Computed values

Compound	Space group	Method	Resistivity at 300 K of a square wire 8 nm wide in r2SCAN [μΩ cm]
Sn4Sb3	R-3m	r2SCAN	31.4